DFT results

optB86b-vdW predicts that 4L-MoS2 in the AbA/BaB/AbA/BaB stacking configuration (sites labeled bottom to top, uppercase for anions and lowercase for cations) (remark: not checked against measurements) has a VBM energy with the top-side vacuum level set to zero of -5.544 eV and a conduction band edge with respect to the vacuum level above the slab of -4.530 eV.

LDA predicts that a 5-layer stack of BN in Ab Bc Ab Bc Ab stacking (sites labeled bottom to top, uppercase for anions and lowercase for cations) (remark: not checked against measurements) has a VBM energy with the top-side vacuum level set to zero of -6.134 eV and a conduction band edge with respect to the vacuum level above the slab of -1.949 eV.

rev-vdW-DF2 predicts that a 5-layer stack of WS2 in AbA BaB CbC BcB CbC stacking (sites lettered from the bottom, anions in capitals) (remark: not checked against measurements) has a VBM energy with the top-side vacuum level set to zero of -5.342 eV and a conduction band edge with respect to the vacuum level above the slab of -4.289 eV.

HSE06 on r2SCAN+rVV10 geometries gives a bilayer of α-In2Se3 (fourfold side down) in AbBcA CaAbC stacking (sites labeled bottom to top, uppercase for anions and lowercase for cations) (remark: not checked against measurements; a layer's own planes slip at some shifts, so it may keep its form only by symmetry) a valence band edge relative to the vacuum level above the top surface (at 0.30 of the distance from Γ to M) of -6.957 eV, a proportion of the valence-band-edge state localised in layer 1 from the bottom of 0.00 %, a proportion of the valence-band-edge state localised in layer 2 from the bottom of 100 %, an energy of the conduction band bottom at the zone centre with the top-side vacuum level set to zero of -6.762 eV, a share of the CBM partial charge density in layer 1 from the bottom of 94 % and a share of the CBM partial charge density in layer 2 from the bottom of 6 %.

r2SCAN+rVV10 gives AbA/BaB/AcA/CbC/BcB-stacked 5-layer WSe2 (sites labeled bottom to top, uppercase for anions and lowercase for cations) (remark: not checked against measurements) an energy of the valence band top at the Gamma point measured from the vacuum level above of -5.104 eV, a proportion of the valence-band-edge state localised in layer 1 from the bottom of 1 %, a proportion of the valence-band-edge state localised in layer 2 from the bottom of 11 %, a proportion of the valence-band-edge state localised in layer 3 from the bottom of 33 %, a proportion of the valence-band-edge state localised in layer 4 from the bottom of 43 % and a proportion of the valence-band-edge state localised in layer 5 from the bottom of 12 %.

rev-vdW-DF2 gives parallel-stacked bilayer MoSe2 in AbA BcB registry (strain: +4% biaxial, stacking order: bottom → top, anions: uppercase) (remark: not checked against measurements) a VBM energy with the top-side vacuum level set to zero of -5.176 eV and a conduction band edge with respect to the vacuum level above the slab of -4.634 eV.

LDA predicts that a bilayer of α-In2Se3-type Ga2S3 (fourfold side down) on α-In2Se3-type Ga2S3 (fourfold side up) in AcBbA BaAcB stacking (sites lettered from the bottom, anions in capitals) (remark: not checked against measurements) has a VBM energy with the top-side vacuum level set to zero of -6.925 eV and a conduction band edge with respect to the vacuum level above the slab of -5.359 eV.

r2SCAN+rVV10 predicts that the SnS-type GeS monolayer (+2% strain in the AC direction, ZZ lattice constant fixed, relaxed from a polar geometry) (remark: not checked against measurements) has an energy of the valence band top at the Gamma point measured from the vacuum level above of -5.379 eV and a vacuum-aligned CBM at fractional position 0.74 along Γ→Y (top-side vacuum reference) of -3.355 eV.

HSE06 on r2SCAN+rVV10 geometries gives 3-layer GaSe with AbbA BccB CaaC stacking (sites labeled bottom to top, uppercase for anions and lowercase for cations) (remark: not checked against measurements) a valence band edge relative to the vacuum level above the top surface (at 0.12 of the distance from Γ to M) of -5.828 eV, a proportion of the valence-band-edge state localised in layer 1 from the bottom of 24 %, a proportion of the valence-band-edge state localised in layer 2 from the bottom of 51 %, a proportion of the valence-band-edge state localised in layer 3 from the bottom of 26 %, an energy of the conduction band bottom at the zone centre with the top-side vacuum level set to zero of -3.586 eV and a share of the CBM partial charge density in layer 1 from the bottom of 31 %.

HSE06 on r2SCAN+rVV10 geometries predicts that a 0°-aligned HfS2-on-ZrS2 heterobilayer in the AbC AbC registry (stacking written from the bottom layer up, anion sites capitalized, lattice mismatch fully accommodated by strain) (remark: not checked against measurements) has an energy of the valence band top at the Gamma point measured from the vacuum level above of -7.030 eV, a proportion of the valence-band-edge state localised in layer 1 from the bottom of 68 %, a proportion of the valence-band-edge state localised in layer 2 from the bottom of 32 %, an E_CBM at M w.r.t. the vacuum above the top surface of -5.122 eV, a share of the CBM partial charge density in layer 1 from the bottom of 97 % and a share of the CBM partial charge density in layer 2 from the bottom of 3 %.